Computed values

| Formula | Symmetry | Functional | Remark | Formation energy referenced to the R-3m phases of Ti2PSe2 and Zr2PSe2 [meV atom⁻¹] |
|---|---|---|---|---|
| TiZrPSe2 | P2/m, no. 10 | r2SCAN meta-GGA | doubtful: it includes the strain energy of another functional's geometry | 26.45 |